Cr on In's site in InAlP2 (P-4m2) was studied in DFT (r2SCAN), where its shortest Cr–P separation, defect charge -2 equals 2.44 angstrom and its distance of the Cr atom from the lattice site, charge -2 equals 0.01 angstrom.